DFT results

Sr<sub>21</sub>La<sub>6</sub>O<sub>26</sub> (space group R3m, no. 160) by r²SCAN → energy of formation -2.88 eV/atom
BaCu2O4 (space group I41/a) by HSE → computed band gap 2.23 eV
AgGaSi<sub>2</sub>P<sub>4</sub> (space group I-4, no. 82), (103) slab by r²SCAN → surface energy 0.87 J/m2
Ca<sub>3</sub>PbS<sub>4</sub> (space group I4/mmm, no. 139), carriers: both by HSE06 with spin-orbit coupling where it matters → mean electron mass 0.18 m_e
GeAs<sub>2</sub> (space group P-42<sub>1</sub>m, no. 113) by r²SCAN → bulk modulus 25 GPa
Ba2CuTeO6 (space group C2/m, No. 12) by r2SCAN+U with independent particles and r2SCAN+U's gap → spread of the onset of absorption between polarisations 0.12 eV, electronic permittivity by independent particles 4.37, absorption coefficient at 589 nm 1.13 per μm, limiting solar efficiency of a film 50 nm thick 8.0 %
LuBi<sub>3</sub>O<sub>6</sub> (space group Pc, no. 7) by HSE → computed band gap 3.58 eV
Ba<sub>2</sub>AuSn<sub>16</sub> (space group Fd-3m, no. 227) by r²SCAN → computed band gap 0.00 eV